tetragonal KWSbO6 [No. 129] was studied in HSE, where its computed least direct gap equals 3.99 eV.